DFT results

triclinic Ti₃Mn₅Ca₃Sr₅O₂₄ (P1, No. 1); r2SCAN+U; 3d orbital population per Mn atom (occupied states): 4.8; occupied Mn 3d band centre relative to the VBM: -4.13 eV; 3d orbital population per Ti atom (occupied states): 1.9; occupied Ti 3d band centre relative to the VBM: -3.30 eV; 2p orbital population per O atom (occupied states): 5.1; occupied O 2p band centre relative to the VBM: -2.29 eV
BaOsGa3 (Pm-3m); r2SCAN meta-GGA; 4p orbital population per Ga atom (occupied states): 2.1; occupied Ga 4p band center relative to the Fermi level: -3.30 eV
Cs3Rb3SrI8 (R-3m); r2SCAN+rVV10; 5p orbital population per Cs atom (occupied states): 6.0; occupied Cs 5p band centre relative to the VBM: -6.88 eV; 4p orbital population per Rb atom (occupied states): 6.0; occupied Rb 4p band centre relative to the VBM: -9.36 eV; 5p orbital population per I atom (occupied states): 5.8; occupied I 5p band centre relative to the VBM: -0.47 eV
C4H6S4 (P21/c); r2SCAN+rVV10; 2p orbital population per C atom (occupied states): 3.2; 1s orbital population per H atom (occupied states): 0.6; occupied H 1s band centre relative to the VBM: -5.44 eV; 3p orbital population per S atom (occupied states): 4.1; occupied S 3p band centre relative to the VBM: -2.79 eV
tetragonal ZnNi₁₂Ge₃ (P4/mmm, No. 123); r2SCAN meta-GGA; 3d orbital population per Ni atom (occupied states): 8.9; occupied Ni 3d band center relative to the Fermi level: -1.99 eV; 3d orbital population per Zn atom (occupied states): 10; occupied Zn 3d band center relative to the Fermi level: -7.18 eV; 4s orbital population per Ge atom (occupied states): 1.5; occupied Ge 4s band center relative to the Fermi level: -9.76 eV
monoclinic CuKF₄ (P2₁/c, No. 14); r2SCAN meta-GGA; 3p orbital population per K atom (occupied states): 6.0; occupied K 3p band centre relative to the VBM: -9.79 eV; 3d orbital population per Cu atom (occupied states): 8.8; occupied Cu 3d band centre relative to the VBM: -2.37 eV; 2p orbital population per F atom (occupied states): 5.6; occupied F 2p band centre relative to the VBM: -2.38 eV
La2Rh3AgGe4 (P-4m2); r2SCAN meta-GGA; 5d orbital population per La atom (occupied states): 2.1; occupied La 5d band center relative to the Fermi level: -2.52 eV; 4f orbital population per La atom (occupied states): 0.2; occupied La 4f band center relative to the Fermi level: -1.79 eV; 4d orbital population per Rh atom (occupied states): 8.4; occupied Rh 4d band center relative to the Fermi level: -2.54 eV
cubic PbPu₃H (Pm3̄m, No. 221); r2SCAN meta-GGA; 6p orbital population per Pb atom (occupied states): 2.5; occupied Pb 6p band center relative to the Fermi level: -2.11 eV; 1s orbital population per H atom (occupied states): 0.9; occupied H 1s band center relative to the Fermi level: -5.56 eV